DFT results

Task: estimate the MVS result for monoclinic HfTi2O6 [Cm] (remark: doubtful).
Answer: average electron effective mass 1.95 m_e

Q: What does DFT-PBEsol give for monoclinic SbB3O6 [C2]?
A: The average electron effective mass is 0.87 m_e.

Task: estimate the rVV10 result for monoclinic WMo2SSe5 [Cm] (remark: doubtful).
Answer: average electron effective mass 0.65 m_e

Task: estimate the r2SCAN+D3(BJ) result for ZrTeHBr [R3m].
Answer: average electron effective mass 0.80 m_e